At the r2SCAN+rVV10 level, Cu(001) on Nb-ended NbB2(0001) (aluminium diboride structure) shows an interfacial cleavage energy of 4.49 J m⁻², an adhesion energy Wad (capped at twice the metal's surface energy) of 4.04 J m⁻², a Young's contact angle of 0 deg and an equilibrium interfacial distance d0 of 2.14 Å.
According to r2SCAN+rVV10, a hexagonal NbSe2(0001)/cubic InP(110) stack (remark: this method failed a lab check: work of separation) has a work of separation (WoS) of 0.35 J m⁻².
According to r2SCAN+rVV10, P63/m Si3N4(11-20) on P63/mmc InGaO3(0001) has a work of separation (WoS) of 1.58 J m⁻², a shortest nearest-neighbour distance across the interface of 1.63 Å and an interface dipole Δ of 1.37 eV.
At the r2SCAN+rVV10 level, a tetragonal BaSrTi2O6(110) [perovskite (100)]/orthorhombic Sr3Sn2O7(100) stack shows a work of separation (WoS) of 2.95 J m⁻², a shortest nearest-neighbour distance across the interface of 1.92 Å and an interface dipole Δ of 2.24 eV.
At the r2SCAN+rVV10 level, an enargite Cu3AsS4(010)/hexagonal ZnS(10-10) [4H polytype] stack shows a work of separation (WoS) of 0.60 J m⁻², a shortest nearest-neighbour distance across the interface of 2.29 Å and an interface dipole Δ of -0.24 eV.
According to r2SCAN+rVV10, P-1 HfZrO4(001) [baddeleyite (001)] on Fd-3m La2Sn2O7(100) has a work of separation (WoS) of 1.80 J m⁻², a shortest nearest-neighbour distance across the interface of 2.03 Å and an interface dipole Δ of 0.27 eV.
At the r2SCAN+rVV10 level, Pd(111) on CaF2(110) (fluorite structure) (remark: this method failed a lab check: a work of adhesion's change between two substrates) shows an interfacial cleavage energy of 0.62 J m⁻², an adhesion energy Wad (capped at twice the metal's surface energy) of 0.62 J m⁻² and a Young's contact angle of 132 deg.
According to r2SCAN+rVV10, R-3m CuInO2(11-20) on R-3m SrCN2(01-12) has a work of separation (WoS) of 1.28 J m⁻², a shortest nearest-neighbour distance across the interface of 2.21 Å and an interface dipole Δ of 1.24 eV.
According to r2SCAN+rVV10, R-3 CaPdF6(01-12) on I-42d CuBSe2(101) has a work of separation (WoS) of 0.89 J m⁻², a shortest nearest-neighbour distance across the interface of 1.96 Å and an interface dipole Δ of 1.93 eV.
According to r2SCAN+rVV10, an orthorhombic HfSi(001)/hexagonal SrTa4O11(11-22) stack (remark: this method failed a lab check: work of separation) has a work of separation (WoS) of 1.47 J m⁻².
At the r2SCAN+rVV10 level, a rhombohedral IrF3(10-11)/cubic YN(100) stack shows a work of separation (WoS) of 2.21 J m⁻², a shortest nearest-neighbour distance across the interface of 1.93 Å and an interface dipole Δ of 4.11 eV.
According to r2SCAN+rVV10, a L-Mg2NF(001)/orthorhombic Ca2Si(100) stack has a work of separation (WoS) of 1.08 J m⁻², a shortest nearest-neighbour distance across the interface of 2.33 Å and an interface dipole Δ of 0.23 eV.